DFT results

Compound & Symmetry & Case & Method & Average nearest-neighbor outward relaxation at the defect site [Å] & Largest displacement magnitude among host-lattice atoms [Å] \\
\hline
ordered Mg0.4Zn0.6O & R3m & neutral vacant O site (site 4 of 5), 30 atoms per supercell & DFT (PBE) & -0.117 & 0.166 \\
ordered Hf0.5Zr0.5Se2 & R-3m & neutral vacant Se site (next to 3 Hf, 3 Se and 1 Zr), 24 atoms per supercell & DFT (r2SCAN) & -0.223 & 0.723 \\
vacancy-ordered double perovskite rubidium hexabromoplatinate & - & neutral vacant Br site, 36 atoms per supercell & DFT (PBE) & -0.030 & 0.202 \\
Ga2Al4PAs5 & P3m1 & neutral Ga on the As site (site 4 of 5), 36 atoms per supercell & DFT (PBEsol) & 0.026 & 0.110 \\
MoTe2 & P21/m & neutral Mo vacancy (site 1 of 2), 24-atom cell & r²SCAN+D3(BJ) & 0.060 & 0.795 \\
ordered Si0.5Ge2.5N4 & Pm & neutral vacant Ge site (site 4 of 5), 28 atoms per supercell & DFT (PBEsol) & 0.062 & 0.186 \\
K4AgAuSb2 (potassium silver gold antimonide) & C2/m & neutral Sb on the Au site, 32 atoms per supercell & DFT (PBE) & 0.494 & 0.495 \\
ordered Ga0.6Al0.4As & P1 & neutral vacant Al site (site 1 of 2), 30 atoms per supercell & DFT (PBEsol) & -0.247 & 0.300 \\
ordered InAs0.5Sb0.5 & P-4m2 & neutral vacant Sb site, 32 atoms per supercell & DFT (r2SCAN) & -0.474 & 0.682 \\
YSc6InN8 (yttrium scandium indium nitride) & Cmmm & neutral vacant N site (next to 1 In, 4 Sc and 1 Y), 32 atoms per supercell & DFT (PBE) & 0.050 & 0.225 \\
intermetallic TiTaAl6 & Cmmm & neutral vacant Al site (site 2 of 3), in-plane biaxial strain of +1.5%, (001)-oriented ({110} in the tetragonal setting), supercell size 32 atoms & DFT (LDA) & -0.046 & 0.170 \\
Ga2SiO5 & Pnma & neutral Ga vacancy (6-fold site), 32-atom cell & DFT (PBE) & 0.203 & 0.361 \\
intermetallic CoAuAl3 & P3m1 & neutral vacant Al site (11-fold site), 30 atoms per supercell & DFT (LDA) & -0.089 & 0.398 \\
Nb2CN & R-3m & neutral N vacancy, 28-atom cell & DFT (PBEsol) & 0.028 & 0.067 \\
Al3PAs2 & P3m1 & neutral vacant P site, 24 atoms per supercell & DFT (r2SCAN) & -0.134 & 0.459 \\
In4AlAs4Sb & Cm & neutral vacant As site (site 4 of 4), 30 atoms per supercell & DFT (PBEsol) & -0.338 & 0.485 \\
TiNbCN & P4/mmm & neutral vacant Ti site, 32 atoms per supercell & DFT (PBEsol) & 0.050 & 0.064 \\
ZrTi5N6 & P-3m1 & neutral N vacancy (site 2 of 3), 48-atom cell & DFT (PBEsol) & 0.074 & 0.075 \\
ordered MoSe1.5Te0.5 & P3m1 & neutral vacant Se site (site 1 of 3), 24 atoms per supercell & PBE+D3(BJ) & -0.038 & 0.043 \\
ordered WGe0.5Si1.5 & Pm & neutral vacant W site (next to 1 Ge and 9 Si), 24 atoms per supercell & DFT (PBEsol) & -0.059 & 0.125 \\
ordered TiSi0.5Ge0.5 & Pm & neutral vacant Ti site (site 6 of 8), 32 atoms per supercell & DFT (PBEsol) & -0.044 & 0.102 \\
silicon dioxide & P21 & neutral vacant O site (site 4 of 4), 36 atoms per supercell & DFT (PBEsol) & -0.304 & 0.709 \\
Ge2Si5 & R3m & neutral vacant Si site (site 1 of 10), 42 atoms per supercell & DFT (PBEsol) & -0.375 & 0.454 \\
ordered Zr0.5Ti0.5N & R-3m & neutral vacant Ti site, 28 atoms per supercell & DFT (PBE) & 0.111 & 0.121 \\
Ga4AlAs2Sb3 & R3m & neutral vacant Sb site (next to 1 Al and 3 Ga), 30 atoms per supercell & DFT (PBEsol) & -0.412 & 0.717 \\
In2GaPAs2 & P3m1 & neutral Ga-on-As antisite (next to 3 Ga and 1 In), 24-atom cell & DFT (PBE) & 0.023 & 0.085 \\
cubic barium tin oxide & Pm-3m & neutral vacant Ba site, 40 atoms per supercell & DFT (PBEsol) & 0.125 & 0.125 \\
BiAgSeTe & R3m & neutral Te on the Ag site, 28 atoms per supercell & DFT (PBE) & 0.151 & 0.245 \\
WSSe & P3m1 & neutral Se on the S site (site 3 of 4), 36 atoms per supercell & PBE+D3(BJ) & 0.041 & 0.048 \\
intermetallic TiTa2NbAl12 & Pmmm & neutral Ta on the Al site (site 6 of 6), 32 atoms per supercell & DFT (PBE) & 0.004 & 0.051 \\
ordered In0.5Ga0.5S & R3m & neutral Ga on the In site, 28 atoms per supercell & PBE+D3(BJ) & -0.148 & 0.153 \\
Sc2Ge2Te5 & P-3m1 & neutral vacant Te site (next to 3 Sc), 36 atoms per supercell & rev-vdW-DF2 & 0.134 & 0.134 \\